Compound & Symmetry & Case & Method & Remark & Strain derivative of the formation energy in charge state 0 under tensile biaxial strain in the (001) plane [meV/%] & Strain coefficient of the formation energy for uniaxial stress along [100], tension positive, charge state q = 0 [meV/%] \\
\hline
rutile SnO2 & P4_2/mnm & gold-on-tin substitution, most stable geometry for each charge state & hybrid DFT (HSE06) & the supercell may bias an open shell's anisotropy; not checked against measurements & 55 & 11 \\